- TiAl2 (space group I41/amd), Co substituting for Ti, 1 in 8: DFT-LDA (remark: doubtful: it includes the strain energy of another functional's geometry) substitution energy E_sub 1.2 eV
- La2ScZn (110) surface (space group P4mm), 10.0-Å-thick slab: r²SCAN+SOC (remark: doubtful: it includes the strain energy of another functional's geometry) surface energy σ 0.8 J m⁻²
- Cs2SeF4Cl2 (space group I4/m), S on the Cl site, 1 of 8 replaced: GGA-PBEsol total spin moment ms of the cell 1 μ_B, maximum spin magnetic moment on a single atom 0.267 μ_B
- TiIrCo4 (space group F-43m), Cu on the Co site, 1 of 16 replaced: rMS-RPBEl (remark: doubtful) D(E) averaged from about 0.4 eV below to about 0.4 eV above EF 0.997 states/eV per atom, spin polarisation of the electronic states near the Fermi level -49.17 %, total spin moment ms of the cell 23.36 μ_B, maximum spin magnetic moment on a single atom 1.699 μ_B
- Fe7Pt (space group Im-3m), neutral Fe vacancy (next to 6 Fe and 2 Pt), 32-site supercell, μ_Pt at the Pt-rich limit: r2SCAN meta-GGA E_f 1.9 eV
- Y3CuGeSe7 (space group P6_3): WC calculated largest spacing between adjacent energy levels near the Fermi level 1.151 eV, calculated gap between the highest occupied and lowest unoccupied levels 1.151 eV
- Cs2PaF7 (001) surface (space group C2/c), 7.0-Å-thick slab: HSE06 hybrid DFT calculated bandgap energy 6.7 eV
- Zr2TiAu (space group P4/mmm), neutral Zr antisite on the Ti site, 32-atom supercell, elemental reference states: r2SCAN meta-GGA E_f 0.0 eV